DFT results

Crystal & Symmetry & Case & Method & Remark & Result & experiment \\
\hline
AlF3 adsorbed on Al-terminated RuAl(100) & - & - & detailed balance with unit sticking on optB88-vdW//rev-vdW-DF2 & the same calculation in rev-vdW-DF2 missed its lab check on binding energies & log10(k_d/s⁻¹) for desorption at 200 °C -11.8; log10(k_d/s⁻¹) for desorption at 300 °C -6.8; log10(k_d/s⁻¹) for desorption at 400 °C -3.3 & - \\
non-crystalline TiO₂ with 4.1 surface OH groups per square nanometer & - & reaction O-[C4H12NSi]* + MoCl5 → O-MoCl4* + [C4H12NSi]Cl* at a full inhibitor layer of bis(dimethylamino)dimethylsilane (bound by SiMe2(NMe2)2 + H* → SiC4H12N* + C2H7N; 2.0 per nm²), simulation cell cross-section 1.46 nm² & HSE06-D3(BJ)//r²SCAN+rVV10 & not checked against measurements; one patch of a glass that a learned potential made & transition-state energy referenced to the reactants at infinite separation -0.05 eV; reaction energy before product desorption, relative to the separated reactants -1.14 eV & - \\
bare NiAl(110) & - & C atom (in a molecule with no bond to the surface; bonded to 3 C and Ru; one of 2 alike) of intact adsorbed Ru(EtCp)2, coverage 1.08 per nm² & r²SCAN on r²SCAN+rVV10 geometries & - & ground-state Bader charge of C -0.08 e & - \\
monoclinic ZrO2 & P21/c & Cl on O's site next to N on O's site, in its lowest form at each charge & DD-r²SCAN & the supercell may bias an open shell's anisotropy; unreliable, as a carrier is only weakly bound; not checked against measurements & lowest diagonal component of the elastic dipole tensor in its principal axes, for charge state -1 and a Fermi level at the valence band edge (positive if it swells the crystal) 2.0 eV; second-largest principal value of the elastic dipole tensor P_ij at q = -1 with the Fermi level at the valence band edge (positive sign for expansion) 10.3 eV; largest principal value of the elastic dipole tensor in charge state -1 with the Fermi level at the VBM (positive for lattice expansion) 21.7 eV & - \\
monoclinic HfO2(010) between Mo(110) electrodes & - & O atom (bonded to 2 Hf at 2.09 to 2.72 Å and 3 Mo at 2.12 to 2.16 Å; 1.4 Å outside the electrode's outer plane) in a stack & r²SCAN ΔSCF & atoms' shifts narrowly missed their lab check; one small model of the interface; the shift's zero is unsure by a few tenths of an eV & core-level shift (CLS) of O 1s from its mean binding energy in (010)-oriented monoclinic HfO₂ between 3 and 5.5 Å from the metal 0.02 eV & - \\
pair of neutral C and Ag atoms in vacuum & - & lowest-lying electronic state obtained & scalar-relativistic r²SCAN & - & energy of the next electron configuration found above the lowest at 0.4 Å separation 0.77 eV; energy of the next electron configuration found above the lowest at 0.45 Å separation 0.95 eV; energy of the next electron configuration found above the lowest at 0.6 Å separation 0.18 eV; energy of the next electron configuration found above the lowest at 0.7 Å separation 0.36 eV; energy of the next electron configuration found above the lowest at 0.8 Å separation 0.29 eV; energy of the next electron configuration found above the lowest at 0.9 Å separation 0.15 eV & - \\
dissociation of adsorbed SiCl₃N(CH₃)₂ into adsorbed SiCl₂N(CH₃)₂ and Cl on the Co/Si-terminated CoSi₂(110) surface & - & - & RPBE//rev-vdW-DF2 & not checked against measurements & surface reaction energy ΔE, each adsorbate in its own cell -0.54 eV & - \\
cubic elemental rhodium & Fm-3m, no. 225 & N_i-O_i defect pair, supercell of 108 sites, d(N–O) = 3.20 Å, no host neighbors in common, CN(N–Rh) = 4, CN(O–Rh) = 4 & RPBE on rescaled r²SCAN geometries & not checked against measurements & E_b (positive if bound) 0.178 eV & - \\
La-doped wurtzite Al₀.₆₇Sc₀.₃₃N with La on 8.33% of cation sites & - & (0001)-oriented film at +3% biaxial strain, single Al₂₈Sc₁₆La₄N₄₈ special quasirandom structure, monodomain & r²SCAN & the same calculation in r2SCAN+rVV10 missed its lab check & d33,f (clamped film, out-of-plane) 20.19 pm/V & - \\
the reaction Al(acac)(CH3)2* → Al(CH3)2* + acac* on Mo(111) & - & acac: acetylacetonate & r²SCAN+rVV10//rev-vdW-DF2 & this method puts whole depositions too far uphill & surface reaction energy ΔE, each adsorbate in its own cell -0.47 eV & - \\
gas-phase reaction Hf(MeCp)2Me(OMe) + HF → Hf(MeCp)MeF(OMe) + MeCpH & - & - & transition-state theory on PBE0-D3(BJ) & not checked against measurements; the barrier from the reactants' complex may be much higher & log10 of the pseudo-first-order rate constant in s⁻¹ at 100 Pa of co-reactant and 200 °C -2.0; log10 of the pseudo-first-order rate constant in s⁻¹ at 100 Pa of co-reactant and 300 °C -1.2; log10 of the pseudo-first-order rate constant in s⁻¹ at 100 Pa of co-reactant and 400 °C -0.7 & - \\
GaN(0001)-2×2, N adatom structure, H-covered & - & neutral Si atom on Ga's site, periodic surface cell, 1.05 nm² & r²SCAN+rVV10 & this method missed its lab check; the polar slab has an unscreened field & segregation energy from the fifth atomic layer to the top atomic layer (a covered site) (negative if favourable) -0.36 eV; segregation energy from the fifth atomic layer to the top atomic layer (a site that bears an adatom) (negative if favourable) 0.37 eV; seg. energy (5th → 3rd atomic plane, negative if the 3rd is preferred) -0.34 eV & - \\
reaction CH2N(CH2)CHCH* → CH2NCH2* + C2H2* on δ-Ni2Si(100) & - & - & non-spin-polarized r²SCAN+rVV10//rev-vdW-DF2 in VASP & the same calculation in rev-vdW-DF2 missed its lab check; these minima needn't be the lowest & forward reaction barrier relative to the local minimum directly before the TS 1.053 eV; reverse barrier height measured from the first local minimum past the saddle point 0.994 eV & - \\
TaSi2 & P6422 & (10-11) surface, outer planes as cut: Si/Si/Si/TaSi at depths of 0.0/0.1/0.7/1.2 Å & RPBE//rev-vdW-DF2 & not checked against measurements & E_vac − E_F 4.81 eV & TaSi2 (P6222): work function = 4.71 eV (298 K) \\
tin substituting for a single rhodium atom 0.5 Å beneath the silicon-terminated (011) surface of RhSi in the MnP structure & - & unit cell with b < a < c, Sn leaves the site during geometry optimization & rev-vdW-DF2 & this method missed its lab check on pure metals & substitutional defect formation energy with chemical potentials from solid α-Sn and solid Rh 1.14 eV & - \\
gaseous SnMe3Ph & - & - & PBE0-D3(BJ) & - & molecular dipole moment 0.25 D; HOMO level -7.08 eV; theoretical E_LUMO − E_HOMO 6.72 eV; ZPE 520.5 kJ mol⁻¹; S⦵(298 K) 491 J/(mol K); strongest infrared absorption peak, harmonic wavenumber 780 cm-1 & - \\
an O vacancy with added H near the interface of amorphous Al2O3 on amorphous InGaZnO4 & - & 2.0 Å into the amorphous Al2O3 from interface 1 & HSE06 & one site in one model; a lower structure may be missing; the passivant doesn't stay bonded at the defect; includes a wider rearrangement of the stack; its depth differs with its charge; not checked against measurements & DFT reaction energy of passivation against H₂ molecules, E_F at mid-gap in amorphous InGaZnO₄ (negative values exothermic) -3.15 eV & - \\
a-SiO₂ & - & one triplet O2 molecule, most stable site in a single supercell, center 2.94 Å from the nearest unperturbed host atom, shortest guest–host distance d(O–O) = 2.97 Å & r²SCAN on r²SCAN+rVV10 geometries & not checked against measurements; a learned potential made the glass; the search can miss sites where the gas takes an electron or reacts & solution energy (relative to the free gas, negative if bound) -0.07 eV & - \\
Ru(C₂H₅)(CO)₂(a) → Ru(CO)₂(a) + C₂H₅(a) on the ruthenium (10-15) surface & - & - & harmonic transition-state theory on rev-vdW-DF2 & this method missed its lab check on barriers & decadic logarithm of the forward rate coefficient in s⁻¹ at 200 °C 11.1; decadic logarithm of the forward rate coefficient in s⁻¹ at 300 °C 11.6; decadic logarithm of the forward rate coefficient in s⁻¹ at 400 °C 12.0; log10 of the reverse rate coefficient in s⁻¹ per surface site at 300 °C, for unit coverages of the reacting species 10.0 & - \\
hexagonal cobalt metal & P6₃/mmc, no. 194 & random distribution of interstitial carbon, 6.2 for every 100 sites of the host lattice, starting from ferromagnetic order & PBEsol & - & smallest nearest-neighbour separation between carbon atoms 2.61 Å; smallest separation between any carbon atom and its nearest cobalt neighbour 1.80 Å; smallest nearest-neighbour separation between cobalt atoms 2.33 Å & - \\
polycrystalline bcc W interconnect line with no liner & - & trench AR 2, 295 K, non-specular walls, grains one line-width long & r²SCAN + a Boltzmann-Landauer line model & not checked against measurements; some of the line model's inputs missed their lab checks & resistivity from phonon scattering 4.92 μΩ cm; resistivity added by wall scattering (10 nm wide trench) 6.45 μΩ cm; resistivity added by wall scattering (20 nm wide trench) 3.17 μΩ cm; resistivity added by grain-boundary scattering (10 nm wide trench) 15.3 μΩ cm; resistivity added by grain-boundary scattering (20 nm wide trench) 7.64 μΩ cm & - \\
a-InGaZnO₄ with interstitial O & - & site hosting a peroxide anion at net defect charge 0, cation–O distances 1.88 Å (Ga) and 1.98 Å (Zn) for one atom, 2.02 Å (Zn) and 2.45 Å (In) for the other & HSE06 & a learned potential made the glass; not checked against measurements, and a related check on crystals missed; the RPA puts such levels lower in energy; one site in one model; includes a lasting rearrangement of the glass & transition level ε(0/2−) measured down from the CBM 1.18 eV & - \\
loss of one H atom from adsorbed CH₃NCHO to the Cu(111) surface, leaving CH₃NCO* and H* & - & - & harmonic transition-state theory on RPBE//rev-vdW-DF2 & - & decadic logarithm of the forward rate coefficient in s⁻¹ at 200 °C 0.0; decadic logarithm of the forward rate coefficient in s⁻¹ at 300 °C 2.4; decadic logarithm of the forward rate coefficient in s⁻¹ at 400 °C 4.0; log10 of the reverse rate coefficient in s⁻¹ per surface site at 300 °C, for unit coverages of the reacting species 8.9 & - \\
clean Pt(111) surface & - & reaction Ru(tmm)(CO)3 → Ru(tmm)(CO)2* + CO* (Ru(tmm)(CO)3 = tricarbonyl(trimethylenemethane)ruthenium), simulation cell cross-section 1.07 nm² & rev-vdW-DF2//r²SCAN+rVV10 & r2SCAN+rVV10 missed its lab check on barriers; its electronic state is in doubt; the adsorbed molecule has a nearly broken bond & barrier height measured from the adsorbed state 0.31 eV & - \\